At the BEEF-vdW level, a neutral vacancy on the tellurium sublattice (site 1 of 3) in a sheet of PtPdTe3Se (supercell size: 24 atoms) (remark: doubtful) shows a workfunction of 5.6 eV.
According to DFT-r2SCAN, a neutral vacancy on the aluminum sublattice in TiRu4NiAl2 (R-3m, no. 166) (supercell size: 32 atoms) has an average displacement of first-nearest-neighbor atoms away from the defect site of -0.056 Å and a largest displacement magnitude among host-lattice atoms of 0.156 Å.
According to DFT-PBEsol, the (11-20) surface plane of Co4Pd (R-3m, no. 166) (7.6 Å thick) has a workfunction of 4.6 eV.
According to DFT-r2SCAN, UBi2 (P4/nmm, no. 129) (remark: not the ground state) has a mean density of states in a window of roughly ±0.2 eV centred on EF of 1.475 states/eV per atom, a spin polarization near the Fermi level of 61.45 % and a largest local spin magnetic moment μ_spin of 2.439 μB. In the lab, UBi2 (P4/nmm) shows an ordered moment of 2.1 μB (Cu2Sb type, for U, neutron diffraction).
According to DFT-PBEsol, Ir3Rh3Pt (R-3, no. 148) (remark: without LO-TO splitting) has a highest optical phonon frequency at Γ of 232 cm⁻¹.
At the DFT-HSE06 level, ordered Hf0.25Ti0.75MoN (I4mm, no. 107) shows a mean density of states in a window of roughly ±0.4 eV centred on EF of 0.384 states/eV per atom and an E_mix (ref. HfMoN and TiMoN, both P4/nmm) of 21.55 meV per atom.
According to DFT-PBEsol, a neutral tin antisite on the gold site (next to 1 Au, 1 In and 6 Sn) in PdAu3In3Sn3 (P3m1, no. 156) (supercell size: 30 atoms) (remark: doubtful) has a mean density of states in a window of roughly ±0.4 eV centred on EF of 0.374 states/eV per atom.
According to r2SCAN+D4, the (010) surface plane of MgHgZnTe3 (Cm, no. 8) (4.5 Å thick) has a conduction band minimum below the vacuum level of 3.3 eV.